First-principles data

Formula & System & Functional & Remark & Result \\
\hline
amorphous In-Zn oxide (In:Zn = 1:1) & Zn atom (bonded to 4 O; 2.84 Å from the defect) at interstitial H (charge -1; as H on metal; nearest metals Zn at 1.6 Å, In at 2.0 Å, In at 2.7 Å, Zn at 2.7 Å and Zn at 2.8 Å) & HSE06 on r²SCAN geometries & such values missed their lab check; a learned potential made the glass; usually not the lowest form at this charge; includes a lasting rearrangement of the glass & quadrupole coupling C_Q of ⁶⁷Zn 22.9 MHz \\
gallium zinc oxide (amorphous, 1 Ga per 1 Zn) & Zn atom (bonded to 6 O; 3.73 Å from the defect) at an O vacancy holding one H (charge -1; as H on metal; the missing O was bonded to 2 Ga and 2 Zn; nearest metals Ga at 1.1 Å, Ga at 1.7 Å, Zn at 2.3 Å, Zn at 2.4 Å and Zn at 3.5 Å) & DFT (r2SCAN) & such values missed their lab check; a learned potential made the glass; metals trap two of the electrons & quadrupole coupling C_Q of ⁶⁷Zn 18.5 MHz; field-gradient asymmetry η 0.16 \\
amorphous In-Ga-Zn oxide (In:Ga:Zn = 1:1:2) & Zn atom (with a share of the trapped electrons; neighbours O at 1.97, 2.05 and 2.12 Å; nearest metal In at 2.60 Å; 2.46 Å from the defect) at interstitial H (charge -1; as a hydroxyl; nearest metals Zn at 2.5 Å, Zn at 2.5 Å, Zn at 2.7 Å, Ga at 2.8 Å and In at 3.1 Å) & LAK on r²SCAN geometries & such values missed their lab check; a learned potential made the glass; it may ionize in a larger cell; metals trap two of the electrons, and in HSE06 such forms are almost never as stable as charge +1; includes a lasting rearrangement of the glass & quadrupole coupling C_Q of ⁶⁷Zn 31.1 MHz; field-gradient asymmetry η 0.65 \\
In-Ga-Zn oxide (amorphous, 2:1:3 metal atomic ratio) & Zn atom (bonded to 4 O; 3.68 Å from the defect) at an O vacancy holding one H (charge -1; as H on metal; the missing O was bonded to 2 In and 2 Zn; nearest metals In at 2.2 Å, In at 2.3 Å, Zn at 2.4 Å, Ga at 2.9 Å and Zn at 3.0 Å) & HSE06 on r²SCAN geometries & such values missed their lab check; a learned potential made the glass; it may ionize in a larger cell; metals trap two of the electrons, and in HSE06 such forms are almost never as stable as charge +1; the sign means little, as η is near 1 & quadrupole coupling C_Q of ⁶⁷Zn -12.2 MHz \\
amorphous In-Zn oxide (In:Zn = 1:5) & Zn atom (bonded to 4 O; to 5 O without the defect; 2.08 Å from the defect) at an O vacancy (charge 0; the missing O was bonded to 4 Zn; nearest metals Zn at 1.7 Å, Zn at 1.8 Å, Zn at 1.9 Å, Zn at 2.1 Å and Zn at 3.2 Å) & HSE06 on r²SCAN geometries & such values missed their lab check; a learned potential made the glass; it may ionize in a larger cell & quadrupole coupling C_Q of ⁶⁷Zn -8.8 MHz \\
amorphous In-Zn oxide (In:Zn = 1:2) & Zn atom (bonded to 4 O at 1.91 to 2.04 Å), defect-free, quenched sample 7 & LAK on r²SCAN geometries & such values missed their lab check; a learned potential made the glass & quadrupole coupling C_Q of ⁶⁷Zn -21.5 MHz \\
indium zinc oxide (amorphous, 1 In per 3 Zn) & Zn atom (bonded to 4 O; 2.49 Å from the defect) at interstitial H (charge +1; as a hydroxyl; nearest metals Zn at 2.3 Å, Zn at 2.5 Å, Zn at 2.5 Å, Zn at 2.5 Å and In at 2.6 Å) & DFT (r2SCAN) & such values missed their lab check; a learned potential made the glass & quadrupole coupling C_Q of ⁶⁷Zn -15.5 MHz; field-gradient asymmetry η 0.76 \\
In-Ga-Zn oxide (amorphous, 5:1:3 metal atomic ratio) & Zn atom (bonded to 5 O; 3.18 Å from the defect) at interstitial H (charge -1; as H on metal; nearest metals In at 1.8 Å, In at 1.9 Å, Zn at 2.8 Å, Ga at 2.9 Å and Zn at 3.2 Å) & HSE06 on r²SCAN geometries & such values missed their lab check; a learned potential made the glass; usually not the lowest form at this charge & quadrupole coupling C_Q of ⁶⁷Zn -16.4 MHz \\
gallium zinc oxide (amorphous, 1 Ga per 5 Zn) & Zn atom (bonded to 5 O; 3.52 Å from the defect) at interstitial H (charge +1; as a hydroxyl; nearest metals Zn at 2.4 Å, Zn at 2.5 Å, Zn at 2.6 Å, Zn at 2.8 Å and Zn at 2.8 Å) & DFT (r2SCAN) & such values missed their lab check; a learned potential made the glass & quadrupole coupling C_Q of ⁶⁷Zn -11.6 MHz; field-gradient asymmetry η 0.48 \\
amorphous Ga-Zn oxide (Ga:Zn = 1:2) & Zn atom (bonded to 4 O; 3.54 Å from the defect) at an O vacancy (charge +2; the missing O was bonded to 1 Ga and 2 Zn; nearest metals Zn at 1.7 Å, Ga at 2.6 Å, Zn at 3.1 Å, Zn at 3.2 Å and Ga at 3.3 Å) & DFT (r2SCAN) & such values missed their lab check; a learned potential made the glass & quadrupole coupling C_Q of ⁶⁷Zn 14.0 MHz; field-gradient asymmetry η 0.12 \\
In-Ga-Zn oxide (amorphous, 1:1:4 metal atomic ratio) & Zn atom (bonded to 4 O at 1.92 to 2.06 Å), defect-free, quenched sample 6 & r²SCAN with semicore states & such values missed their lab check; a learned potential made the glass & quadrupole coupling C_Q of ⁶⁷Zn 18.4 MHz \\
In-Ga-Zn oxide (amorphous, 5:1:6 metal atomic ratio) & Zn atom (neighbours O at 1.93, 1.97 and 2.04 Å; H at 1.71 Å; nearest metal Zn at 2.93 Å; 1.71 Å from the defect) at an O vacancy holding one H (charge -1; as H on metal; the missing O was bonded to 4 Zn; nearest metals Zn at 1.8 Å, Zn at 1.9 Å, Zn at 2.1 Å, Zn at 2.1 Å and Ga at 3.5 Å) & DFT (r2SCAN) & such values missed their lab check; a learned potential made the glass; it may ionize in a larger cell; metals trap two of the electrons, and in HSE06 such forms are almost never as stable as charge +1 & quadrupole coupling C_Q of ⁶⁷Zn -11.3 MHz; field-gradient asymmetry η 0.72 \\
In-Ga-Zn oxide (amorphous, 1:3:6 metal atomic ratio) & Zn atom (bonded to 5 O at 1.97 to 2.40 Å), defect-free, quenched sample 5 & r²SCAN with semicore states & such values missed their lab check; a learned potential made the glass & quadrupole coupling C_Q of ⁶⁷Zn 12.4 MHz \\
amorphous Ga-Zn oxide (Ga:Zn = 2:1) & Zn atom (bonded to 4 O; 3.57 Å from the defect) at an O vacancy (charge 0; the missing O was bonded to 2 Ga and 1 Zn; nearest metals Ga at 1.4 Å, Ga at 1.5 Å, Zn at 2.1 Å, Zn at 3.1 Å and Ga at 3.1 Å) & DFT (r2SCAN) & such values missed their lab check; a learned potential made the glass & quadrupole coupling C_Q of ⁶⁷Zn -22.6 MHz; field-gradient asymmetry η 0.72 \\
gallium zinc oxide (amorphous, 5 Ga per 1 Zn) & Zn atom (bonded to 4 O; 3.95 Å from the defect) at interstitial H (charge -1; as a hydroxyl; nearest metals Ga at 2.5 Å, Ga at 2.5 Å, Ga at 2.5 Å, Zn at 2.6 Å and Ga at 3.2 Å) & DFT (r2SCAN) & such values missed their lab check; a learned potential made the glass; metals trap two of the electrons & quadrupole coupling C_Q of ⁶⁷Zn -17.1 MHz; field-gradient asymmetry η 0.85 \\
amorphous In-Ga-Zn oxide (In:Ga:Zn = 2:3:1) & Zn atom (bonded to 4 O at 1.98 to 2.03 Å), defect-free, quenched sample 5 & r²SCAN with semicore states & such values missed their lab check; a learned potential made the glass; the sign means little, as η is near 1 & quadrupole coupling C_Q of ⁶⁷Zn 14.0 MHz \\
In-Ga-Zn oxide (amorphous, 1:3:2 metal atomic ratio) & Zn atom (bonded to 5 O; 3.30 Å from the defect) at an O vacancy (charge +2; the missing O was bonded to 2 Ga and 1 Zn; nearest metals Ga at 1.9 Å, Zn at 2.1 Å, Ga at 2.6 Å, Ga at 3.2 Å and Zn at 3.3 Å) & LAK on r²SCAN geometries & such values missed their lab check; a learned potential made the glass; the sign means little, as η is near 1 & quadrupole coupling C_Q of ⁶⁷Zn -11.3 MHz \\
In-Ga-Zn oxide (amorphous, 1:4:1 metal atomic ratio) & Zn atom (bonded to 4 O; 3.25 Å from the defect) at interstitial H (charge +1; as a hydroxyl; nearest metals Ga at 2.4 Å, Ga at 2.4 Å, Ga at 2.7 Å, In at 3.1 Å and Ga at 3.1 Å) & LAK on r²SCAN geometries & such values missed their lab check; a learned potential made the glass & quadrupole coupling C_Q of ⁶⁷Zn 21.1 MHz \\
In-Ga-Zn oxide (amorphous, 1:2:1 metal atomic ratio) & Zn atom (bonded to 5 O; to 4 O without the defect; 3.91 Å from the defect) at an O vacancy (charge +2; the missing O was bonded to 2 Ga and 2 Zn; nearest metals Ga at 2.1 Å, Zn at 2.2 Å, Zn at 2.5 Å, Ga at 2.6 Å and Ga at 3.4 Å) & DFT (r2SCAN) & such values missed their lab check; a learned potential made the glass & quadrupole coupling C_Q of ⁶⁷Zn -23.9 MHz; field-gradient asymmetry η 0.75 \\
In-Ga-Zn oxide (amorphous, 10:1:1 metal atomic ratio) & Zn atom (bonded to 4 O at 1.90 to 2.03 Å), defect-free, quenched sample 7 & r²SCAN with semicore states & such values missed their lab check; a learned potential made the glass & quadrupole coupling C_Q of ⁶⁷Zn 13.7 MHz \\
a-InGaZnO$_{4}$ obtained at a quenching rate of 270 K ps⁻¹ & Zn atom (bonded to 3 O; to 4 O without the defect; 1.91 Å from the defect) at an O vacancy with one H 4.6 Å away (charge +1; as H on metal; the missing O was bonded to 1 In and 3 Zn; the metals nearest to the vacant site are Zn at 1.9 Å, Zn at 2.3 Å, In at 2.6 Å, Zn at 2.9 Å and Ga at 3.2 Å) & HSE06 on r²SCAN geometries & such values missed their lab check; a learned potential made the glass; includes a lasting rearrangement of the glass & quadrupole coupling C_Q of ⁶⁷Zn 50.8 MHz \\
indium zinc oxide (amorphous, 2 In per 1 Zn) & Zn atom (bonded to 4 O; to 5 O without the defect; 3.87 Å from the defect) at an O vacancy (charge +2; the missing O was bonded to 1 In and 3 Zn; nearest metals Zn at 1.9 Å, Zn at 2.3 Å, Zn at 2.4 Å, In at 2.5 Å and In at 3.3 Å) & DFT (r2SCAN) & such values missed their lab check; a learned potential made the glass & quadrupole coupling C_Q of ⁶⁷Zn -23.3 MHz; field-gradient asymmetry η 0.34 \\